Computed values

the reaction 1/2 [Cu(iPr-amd)]2(g) + 1/4 [Al(CH3)3]2(g) → Cu(s) + 1/2 Al(iPr-amd)(CH3)2(g) + 1/2 CH3CH(CH3)NC(CH3)NC(CH3)CH3(g) + 1/2 CH4(g) (iPr-amd: N,N'-diisopropylacetamidinate) was studied in optB88-vdW//rev-vdW-DF2 (remark: this method missed its lab check, putting depositions too far uphill), where its ΔE<sub>elec</sub> of reaction equals -0.84 eV, its Gibbs reaction energy at 200 °C, all gases at 1 bar each equals -1.53 eV, its Gibbs reaction energy at 300 °C, all gases at 1 bar each equals -1.66 eV and its Gibbs reaction energy at 400 °C, all gases at 1 bar each equals -1.80 eV. The reaction Cl(surface) + 1/2 F2(g) → F(surface) + 1/2 Cl2(g) on (2×1) Ge(100) with Cl on every dimer atom, one each, after 3.1 nm⁻² of the Cl is displaced by F (1.28 nm² cell) was studied in HSE06//r2SCAN+rVV10 (remark: r2SCAN+rVV10 missed its lab check on metals), where its mean energy change of the reaction on going from zero to this coverage equals -1.60 eV. Within binary-encounter-Bethe (BEB) theory on G0W0 levels//ωB97X-D3(BJ), gaseous AlMe2 (name: dimethylaluminium) (remark: not checked against measurements) is found to have a total electron-impact ionization cross section at 8 eV of 0.147 Å², a total electron-impact ionization cross section at 10 eV of 0.575 Å², a total electron-impact ionization cross section at 12 eV of 1.18 Å², a total electron-impact ionization cross section at 15 eV of 2.48 Å², a total electron-impact ionization cross section at 20 eV of 5.05 Å² and a total electron-impact ionization cross section at 30 eV of 8.22 Å². Within r2SCAN+rVV10//rev-vdW-DF2, the reaction SiCl<sub>4</sub>* → SiCl<sub>3</sub>* + Cl* on Si-terminated NiSi<sub>2</sub>(111) precovered with 3.5 CH<sub>3</sub> per nm² (1.15 nm² cell) (remark: the same calculation in rev-vdW-DF2 missed its lab check on clean surfaces' barriers; the saddle is mainly another motion than the bond's breaking) is found to have a transition-state energy relative to the adsorbed reactant of 1.11 eV, a reverse reaction barrier with respect to separately adsorbed products of 1.97 eV, an energy of the activated complex relative to the reactant in the gas phase of 0.67 eV and a transition-state energy relative to that on the clean surface, both referenced to the gas phase of 0.30 eV. Within r²SCAN, the Σ3 (111)[1-10] symmetric tilt CSL boundary in CsCl-type IrAl with Al substituted by Co (one solute atom per 0.62 nm²) (remark: not checked against measurements) is found to have a solute binding energy at the most stable site relative to a substitutional site in bulk IrAl, negative if bound of 0.40 eV. Within rev-vdW-DF2, an ordered monolayer of the aminosilane C15H36N2Si (O-H* + R-SiMe2(NMe2) → O-SiMe2R* + HNMe2, R = 11-aminoundecyl) on α-quartz SiO<sub>2</sub>(0001) slab with a geminal hydroxyl coverage of 9.7 OH/nm² (1.95 molecules per nm², 2 per cell) is found to have a tail gauche bond count of 0 per cell, a mean number of adsorbate–substrate bonds of 1 per molecule and a mean Si_ads–O_surf bond length of 1.71 angstrom. Within DD-r2SCAN, Si on Al's site next to interstitial H in α-Al2O3 (R-3c) (net spin 1 μB at charge +1 and 0 μB at charge 0, in a metastable form at charge 0) (remark: one charge is never the lowest (negative U); such barriers missed their lab check, and real ones can be far lower) is found to have a classical barrier for electron capture at charge state +1 (configuration-coordinate diagram) of 0.50 eV, a Marcus barrier for electron capture in charge state +1 of 0.33 eV, a classical h⁺ capture barrier (CCD curve crossing, q<sub>initial</sub> = 0) of 1.09 eV and a non-radiative hole-capture barrier by Marcus theory, starting from charge state 0 of 0.86 eV. Within r2SCAN+rVV10, adsorbed N<sub>2</sub> on bare Ta(110) (coverage 0.81 per nm², intact) (remark: this method missed its lab check) is found to have an adsorption energy, defined as E(adsorbate/surface) − E(surface) − E(free adsorbate) of -3.54 eV. CH<sub>3</sub>CH<sub>2</sub>OH* dissociation into CH<sub>3</sub>CHOH* + H* on the Ru(0001) surface at an acac coverage of 2.5 nm⁻² (1.59 nm² cell, acac: acetylacetonate) was studied in harmonic transition-state theory on RPBE//rev-vdW-DF2 (remark: the reactant is unbound in this method, so this means little), where its log₁₀ of the forward rate constant k<sub>f</sub> (s⁻¹) at 200 °C equals 5.3, its log₁₀ of the forward rate constant k<sub>f</sub> (s⁻¹) at 300 °C equals 6.7 and its log₁₀ of the forward rate constant k<sub>f</sub> (s⁻¹) at 400 °C equals 7.6. a single H trapped at an O vacancy in amorphous In–W–O with an In:W cation ratio of 5:1 (mean over 3 sites with 2 In around the site) was studied in HSE (remark: a learned potential made the glass; not checked against measurements; the RPA puts such levels lower in energy; single trapped electrons weren't searched, and may be lower in hybrids; some of its traps are shallow in r2SCAN, and may ionise in a larger cell), where its transition level ε(+/−) measured down from the CBM equals -0.56 eV and its CTL (+1/-1) depth from the CBM, including any downhill hop at each charge equals -0.63 eV. perovskite CaTiO<sub>3</sub> with 4 Ca replaced by Bi and 4 Ti by Sc in a supercell of 8 formula units (one quasi-random cell, stress-free, space group Cc, pseudocubic axes a ≤ b ≤ c, single domain at 0 K and fixed strain) was studied in r2SCAN+rVV10 with PBEsol's Born charges and ε∞ (remark: this method missed its lab check; the perovskite cell's tilts and polarity may come from its cation order; the cell is polar, so this may be a frozen ferroelectric's response; r2SCAN+rVV10 overestimates undoped CaTiO3's permittivity), where its average total (electronic + ionic) dielectric constant equals 50.2, its total (electronic + ionic) dielectric constant along a equals 50.7, its b-axis static dielectric constant equals 50.7 and its static permittivity parallel to the c axis equals 49.3. Within transition-state theory on HSE06-D3(BJ)//r2SCAN+rVV10, the ligand transfer F* + SiH2Cl2 → Cl* + SiH2FCl, which hands Cl to a top Ga atom (originally bonded to 3 F and 2 O) on fluorinated β-Ga<sub>2</sub>O<sub>3</sub>(010), θ(F) = 11.6 nm⁻² (1.37 nm² cell) (remark: r2SCAN+rVV10 missed its lab check on barriers; a lower path may exist; the surface is metastable, as it has a lower form) is found to have a log10 of the unimolecular rate constant in s⁻¹ at 150 °C, adsorbed state to transition state of 11.9, a log10 of the unimolecular rate constant in s⁻¹ at 250 °C, adsorbed state to transition state of 12.0 and a log10 of the unimolecular rate constant in s⁻¹ at 350 °C, adsorbed state to transition state of 12.1.